Calculated properties

α-cristobalite SiO2(101) surface with 4.9 single silanol groups per nm², band of the Si-O stretch of O bonded to Hf and Si (mixed with the Hf-O stretch of O bonded to Hf and Si; one mode per cell) at the reacting site after the step O-H* + HfI4 → O-HfI3* + HI, cell area 1.6 nm² / r²SCAN+rVV10 (remark: the product may have lower forms) / d_avg of the bonds involved in the stretching mode 1.622 Å / longitudinal Cartesian force constant between the bonded atoms 22.3 eV/Å² / contribution of the assigned motion to the band 51 %